Q: What does r2SCAN on HSE06 geometries give for Sc at the La position (ScLa) in A-type lanthanum oxide (charge -1, spin 1/2, about Cs symmetry, nucleus: La with 7 O at 2.32 to 2.75 Å, 3.98 Å from the atom with the most spin, mean of 2 alike) (remark: hardly checked against measurements for such a metal; the cell is far too small for this state; the orbital term is left out, and may be large; the isotropic part lacks core polarization)?
A: The A_iso(¹³⁹La) is 15.9 MHz and the anisotropic HF constant b of ¹³⁹La (defined by A∥ = a + 2b) is -0.35 MHz.